optB88-vdW//r2SCAN+rVV10 run on hydroxylated (-111) surface of monoclinic ZrO2, with 4.5 bridging OH groups per nm², full inhibitor layer of aniline (bound by aniline + OH* → C6H6N* + H2O), 1.33 nm² cell, 2.3 molecules per nm² (remark: r2SCAN+rVV10 missed its lab check on layers' densities and losses) finished: mean ΔE_rxn per molecule = -0.07 eV, ΔEr of re-attaching the weakest-held molecule = -0.12 eV
LC-ωPBE-D3(BJ)/SMD//B3LYP-D4 run on breaking of the Si-N bond by F⁻(aq) in silicon nitride modeled as the cluster Si(NHSiH3)3-NH2, 3 further explicit waters, etchant at 1 mol/L, associative path (remark: this method missed its lab check; ωB97M-V's Si-N barriers are far below those from measured etch rates) finished: Gibbs energy of activation at 25 °C taken as the largest increase from the reactants or any preceding minimum = 72.8 kJ/mol, log10 of the Eyring rate constant per bond (s⁻¹) at 25 °C and 1 M etchant = 0.0
r2SCAN run on low-density a-InGaZnO4 (ρ = 5.53 g/cm³), In atom (bonded to 5 O; 3.65 Å from the defect) at interstitial H (charge -1; as H on metal; nearest metals Zn at 1.7 Å, Zn at 1.9 Å, Zn at 2.1 Å, Ga at 2.7 Å and Zn at 2.7 Å) (remark: not checked against measurements; a learned potential made the glass; usually not the lowest form at this charge; without the cell's charged background, about 0.2 eV higher per unit of positive charge; with the core hole its sign may differ) finished: initial-state In 1s core-level binding energy shift relative to the In average in the defect-free film = -0.41 eV, initial-state In 1s core-level shift (CLS) from the same atom's binding energy in the pristine structure = -0.07 eV
harmonic transition-state theory on r2SCAN+rVV10//rev-vdW-DF2 run on Nb(CO)2* → Nb(CO)* + CO* on Si-terminated NbSi2(10-12) (remark: the same calculation in rev-vdW-DF2 missed its lab check on barriers; the surface itself rearranges; the barrier may be too low, as DFT didn't follow the whole path) finished: log10 of the site-normalized backward rate constant in s⁻¹ at unit coverages, 300 °C = 6.5
unimolecular rate theory on CCSD(T)//PBE0-D3(BJ) run on gaseous cyclo[CH2CH2CH2CH2CH2], 10 Pa in 100 Pa of N2 (remark: the same calculation in ωB97M-V missed its lab check on main-group rates; faster routes may be missing) finished: log10 of an upper bound on the summed rates of all one-step unimolecular decomposition channels in s⁻¹ at 100 °C = -38.5, log10 of an upper bound on the summed rates of all one-step unimolecular decomposition channels in s⁻¹ at 200 °C = -26.6, log10 of an upper bound on the summed rates of all one-step unimolecular decomposition channels in s⁻¹ at 300 °C = -18.7, log10 of an upper bound on the summed rates of all one-step unimolecular decomposition channels in s⁻¹ at 400 °C = -13.2, temperature for an upper-limit total one-step unimolecular decomposition rate of 0.01 s⁻¹ = 765 °C
r2SCAN run on lanthanum telluride La3Te4 (I-43d, cubic), r2SCAN structure (remark: without dispersion, so weakly bound layers or chains may lie too far apart) finished: vF (Fermi-surface average) = 2.43 ×10⁵ m/s
r2SCAN run on a-In–Ga–Zn–O with cation ratio In:Ga:Zn = 2:1:1, O atom (bonded to 3 In and 1 Zn at 2.12 to 2.37 Å), defect-free, quenched sample 5 (remark: such values missed their lab check; a learned potential made the glass) finished: ¹⁷O QCC (C_Q) = -3.16 MHz, quadrupolar asymmetry parameter ηQ = 0.19
r2SCAN with HSE06 band edges run on gallium aluminum nitride GaAl7N8 (Cm, monoclinic), Zr substitutional on Al, an ordered alloy, on the 4b site with 4 N neighbours at a mean 1.89 Å, with the pure elements as reservoirs (remark: not checked against measurements) finished: formation energy (EF = Eg/2) = 0.79 eV, energetically most favorable charge state, Fermi level halfway between VBM and CBM = 1 e